Simulation summary

| Compound | Case | Method | Remark | Result |
|---|---|---|---|---|
| bare Ru(0001) | bis(ethylcyclopentadienyl)ruthenium adsorbed on a full inhibitor layer of butylamine (bound by BuNH2 → C4H10N* + ½ H2; 2.5 per nm²), 1.57 nm² cell | transition-state theory on optB88-vdW//r²SCAN+rVV10 | not checked against measurements; with estimated vibrations | Arrhenius activation energy of molecular desorption (250 °C) 0.93 eV; log10 of the rate constant of molecular desorption in s⁻¹ (150 °C) 7.2; log10 of the rate constant of molecular desorption in s⁻¹ (250 °C) 9.3; log10 of the rate constant of molecular desorption in s⁻¹ (350 °C) 10.7 |
| amorphous SiO2 surface with a Si-CH3 density of 4.1 nm⁻² | MoOCl4 adsorbed, 1.45 nm² supercell | transition-state theory on r²SCAN+rVV10 | not checked against measurements; one patch of a glass that a learned potential made; the slab may have a lower form | Arrhenius activation energy of molecular desorption (250 °C) 0.48 eV; log10 of the prefactor of molecular desorption in s⁻¹ (250 °C) 16.8; log10 of the rate constant of molecular desorption in s⁻¹ (150 °C) 11.1; log10 of the rate constant of molecular desorption in s⁻¹ (250 °C) 12.3; log10 of the rate constant of molecular desorption in s⁻¹ (350 °C) 13.0 |